Simulation summary

HSE06 predicts that a vacancy on the Ti sublattice in tetragonal strontium titanate (charge -3, spin 1/2, about C1 symmetry, nucleus: Ti with 6 O at 1.85 to 2.07 Å, 3.94 Å from the atom with the most spin) (remark: this charge is never the stable one; some of the distortion may be the host's own) has a principal ⁴⁷Ti hyperfine value (smallest in size) of 0.35 MHz, a principal ⁴⁷Ti hyperfine value (middle in size) of 1.16 MHz, a principal ⁴⁷Ti hyperfine value (largest in size) of 1.25 MHz and a core-polarization part of the isotropic ⁴⁷Ti hyperfine coupling of -0.34 MHz.

HSE06 gives a Sn-on-Ti substitution in anatase titanium dioxide (charge +1, spin 1/2, about C2v symmetry, nucleus: Ti with 6 O at 1.81 to 2.13 Å, 2.13 Å from the atom with the most spin, mean of 2 alike) a principal ⁴⁷Ti hyperfine value (smallest in size) of 2.51 MHz, a principal ⁴⁷Ti hyperfine value (middle in size) of 2.95 MHz, a principal ⁴⁷Ti hyperfine value (largest in size) of 3.06 MHz and a core-polarization part of the isotropic ⁴⁷Ti hyperfine coupling of -0.99 MHz.

HSE06 predicts that the Ti interstitial in beta-silicon nitride in P6$_{3}$/m, no. 176 (charge +1, spin 3/2, about S6 symmetry, nucleus: Ti with 6 N at 2.43 Å, part of the defect and with the most spin) (remark: transition-metal guests' couplings missed their lab check; much of the isotropic part may be the PAW potential's error; the orbital term is left out, and may be large) has a principal ⁴⁷Ti hyperfine value (smallest in size) of 4.30 MHz, a principal ⁴⁷Ti hyperfine value (middle in size) of 8.37 MHz, a principal ⁴⁷Ti hyperfine value (largest in size) of 8.37 MHz and a core-polarization part of the isotropic ⁴⁷Ti hyperfine coupling of 39.0 MHz.

HSE06 predicts that a Ti-on-Sn substitution in rutile tin dioxide in P4$_{2}$/mnm, no. 136 (charge +1, spin 1/2, about C2v symmetry, nucleus: Ti with 6 O at 1.85 to 2.21 Å, part of the defect, 2.21 Å from the atom with the most spin) (remark: transition-metal guests' couplings missed their lab check) has a principal ⁴⁷Ti hyperfine value (smallest in size) of 2.11 MHz, a principal ⁴⁷Ti hyperfine value (middle in size) of 2.35 MHz, a principal ⁴⁷Ti hyperfine value (largest in size) of 2.56 MHz and a core-polarization part of the isotropic ⁴⁷Ti hyperfine coupling of -0.92 MHz.

HSE06 gives Ti on Si's site in Si2N2O in Cmc21 (charge -1, spin 1/2, about C1 symmetry, nucleus: Ti with 1 O at 1.84 Å and 3 N at 1.95 to 1.97 Å, part of the defect and with the most spin) (remark: transition-metal guests' couplings missed their lab check; much of the isotropic part may be the PAW potential's error; the orbital term is left out, and may be large) a principal ⁴⁷Ti hyperfine value (smallest in size) of 11.3 MHz, a principal ⁴⁷Ti hyperfine value (middle in size) of 28.8 MHz, a principal ⁴⁷Ti hyperfine value (largest in size) of 66.5 MHz and a core-polarization part of the isotropic ⁴⁷Ti hyperfine coupling of 56.8 MHz.

HSE06 gives a vacancy on the Si sublattice paired with a Ti-on-Si substitution in 4H-silicon carbide (4H polytype, charge -3, spin 1/2, on the hexagonal site of Si and the quasi-cubic site of Si, about C1 symmetry, nucleus: Ti with 4 C at 1.85 to 2.19 Å, part of the defect, 4.32 Å from the atom with the most spin) (remark: transition-metal guests' couplings missed their lab check) a principal ⁴⁷Ti hyperfine value (smallest in size) of 0.15 MHz, a principal ⁴⁷Ti hyperfine value (middle in size) of -0.27 MHz, a principal ⁴⁷Ti hyperfine value (largest in size) of 0.44 MHz and a core-polarization part of the isotropic ⁴⁷Ti hyperfine coupling of 0.28 MHz.

HSE06 predicts that the Ti interstitial in diamond cubic silicon in Fd$\bar{3}$m, no. 227 (charge +1, spin 3/2, about Td symmetry, nucleus: Ti with 10 Si at 2.47 to 2.77 Å, part of the defect and with the most spin) (remark: transition-metal guests' couplings missed their lab check; much of the isotropic part may be the PAW potential's error; the orbital term is left out, and may be large) has a principal ⁴⁷Ti hyperfine value (smallest in size) of 14.1 MHz, a principal ⁴⁷Ti hyperfine value (middle in size) of 14.1 MHz, a principal ⁴⁷Ti hyperfine value (largest in size) of 14.1 MHz and a core-polarization part of the isotropic ⁴⁷Ti hyperfine coupling of 26.2 MHz.